Computed values

We ran DFT-PBEsol on ScIn3C3 (P-6m2) and found that its lowest optical phonon frequency at Γ (imaginary shown as negative) is 54.56 cm⁻¹.

When MnZnOS (P3m1) (uniaxial strain ∥ [0001]: -0.75%) is calculated with PBE+U, the total magnetic moment per atom is 1.2 μB/atom.